DFT results

TiFe (Pm-3m, no. 221)
functional: DFT (r2SCAN)
theoretical density: 6.77 g/cm^3
electronic density of states at the Fermi level N(E_F): 0.18 per eV per atom
observed: density = 6.5 g/cm³ (CsCl type)